Compound  Symmetry  Method  Average vacancy-set energy [eV]
LuThGe2 (lutetium thorium germanide)  Cmcm, No. 63  r2SCAN  2.32